With DFT (LDA), we obtain for Ge incorporated on the Si sublattice (Ge_Si) (site 2 of 3) in CoSi₄ (space group P3₁21) (1 in 24) a density of states within about 0.4 eV of the Fermi level of 0.234 states/eV per atom. With DFT (LDA), we obtain for Ga₄BiSb₃ (space group P-43m) a density of states within about 0.4 eV of the Fermi level of 0.067 states/eV per atom. With DFT-r2SCAN, we obtain for a neutral Cu vacancy (V_Cu) in BaCuAs (space group P6₃/mmc) (24-atom cell) a density of states within about 0.4 eV of the Fermi level of 0.209 states/eV per atom. Calculations on a neutral Au interstitial in AuInBi (space group P3m1) (36-atom cell) with DFT-HSE06 yield a density of states within about 0.4 eV of the Fermi level of 0.344 states/eV per atom. With HSE12s, we obtain for Si incorporated on the Sb sublattice (Si_Sb) (next to 4 Ga) in ordered Ga₀.₆Al₀.₄P₀.₆Sb₀.₄ (space group R3m) (1 in 8) a density of states within about 0.4 eV of the Fermi level of 0.066 states/eV per atom. With r²SCAN-L, we obtain for Pb incorporated on the In sublattice (Pb_In) (next to 4 In and 3 Ni) in Pd₃Ni₃In₁₄ (space group R3m) (1 in 28) (remark: doubtful: the k-mesh, or the interpolation on it, may be too coarse) a density of states within about 0.4 eV of the Fermi level of 0.250 states/eV per atom. Calculations on MgRuSi₄ (space group Fmmm) with DFT-HSE06 yield a density of states within about 0.4 eV of the Fermi level of 0.120 states/eV per atom. Calculations on BaRu₂BP (space group I4mm) with N12 yield a density of states within about 0.4 eV of the Fermi level of 0.332 states/eV per atom. With DFT-HSE06, we obtain for neutral Te on the W site (Te_W) (next to 6 Se) in TaWSe₃Te (space group P3m1) (36-atom cell) (remark: doubtful: the cells may differ in a second way, such as a distortion that only some of them made, so their differences needn't come from the stated change) a density of states within about 0.4 eV of the Fermi level of 0.297 states/eV per atom. With DFT-r2SCAN, we obtain for ordered Co₂VSi₀.₅Ge₁.₅ (space group Amm2) a density of states within about 0.4 eV of the Fermi level of 0.845 states/eV per atom, a spin polarisation near the Fermi level of 1.65 %, a largest spin moment on one atom of 2.260 μB and an energy of mixing from Co2VSi2 and Co2VGe2 in the I4/mmm structure of -1.340 meV/atom. With MS-PBEl, we obtain for Ni incorporated on the Pt sublattice (Ni_Pt) in Ca₂Pt₂In (space group C2/c) (25% Ni) a density of states within about 0.4 eV of the Fermi level of 0.414 states/eV per atom. Calculations on Ga incorporated on the Ir sublattice (Ga_Ir) in Nb₃Ir (space group Pm-3n) (12.5% Ga) with MS-B86bl yield a density of states within about 0.4 eV of the Fermi level of 0.756 states/eV per atom. Calculations on Ta substituting for Sc (10-fold site) in Sc3FeSi3 (space group C2/m) (1 in 18) with DFT-r2SCAN yield a density of states within about 0.4 eV of the Fermi level of 0.571 states/eV per atom. With DFT-HSE06, we obtain for HfScAs (space group Pmm2) a density of states within about 0.4 eV of the Fermi level of 0.490 states/eV per atom. Calculations on Hf incorporated on the Zr sublattice (Hf_Zr) (13-fold site) in Zr₃AgZn₂ (space group P4/mmm) (1 in 12) with optB86b-vdW yield a density of states within about 0.4 eV of the Fermi level of 0.881 states/eV per atom. With mBEEF, we obtain for a neutral Te vacancy (V_Te) (next to 2 Ti and 1 Zr) in a sheet of Ti₂ZrMoTe₈ (24-atom cell) (remark: not the ground state) a density of states within about 0.4 eV of the Fermi level of 0.284 states/eV per atom, a spin polarisation near the Fermi level of 34.30 %, a net spin moment of the cell of 6.105 μB and a largest spin moment on one atom of 2.106 μB. Calculations on Ge substituting for C in Ta2GaC MAX phase (space group P63/mmc) (1 in 8) with DFT-HSE06 yield a density of states within about 0.4 eV of the Fermi level of 0.327 states/eV per atom. Calculations on a neutral Si vacancy (V_Si) (next to 5 Ge, 1 Nb, 4 Si and 4 Ti) in Ti₃NbGe₅Si₃ (space group P2) (36-atom cell) with DFT-HSE06 yield a density of states within about 0.4 eV of the Fermi level of 0.314 states/eV per atom. With HISS, we obtain for HfSe4 (space group P4/mcc) a density of states within about 0.4 eV of the Fermi level of 0.071 states/eV per atom. With PBEsol+D3(BJ), we obtain for a neutral In vacancy (site 3 of 3) in In5Sn2Bi4 (space group P2/m) (33-atom cell) a density of states within about 0.4 eV of the Fermi level of 0.497 states/eV per atom. Calculations on a neutral Al-on-Si antisite in CoAlSi (space group F-43m) (24-atom cell) with DFT-HSE06 yield a density of states within about 0.4 eV of the Fermi level of 0.471 states/eV per atom. Calculations on Fe incorporated on the Ni sublattice (Fe_Ni) (site 1 of 2) in Ni₆CuGe (space group P-6m2) (1 in 18) with DFT-PBEsol yield a density of states within about 0.4 eV of the Fermi level of 1.176 states/eV per atom, a spin polarisation near the Fermi level of -27.81 %, a net spin moment of the cell of 7.288 μB and a largest spin moment on one atom of 2.733 μB. Calculations on Pb substituting for Mo in beta-MoGe2 (space group I4/mmm) (6.25% Pb) with DFT-PBEsol yield a density of states within about 0.4 eV of the Fermi level of 0.310 states/eV per atom. Calculations on AgAl₇ (space group P4/mmm) with r²SCAN+D3(BJ)+SOC (remark: doubtful) yield a density of states within about 0.4 eV of the Fermi level of 0.336 states/eV per atom.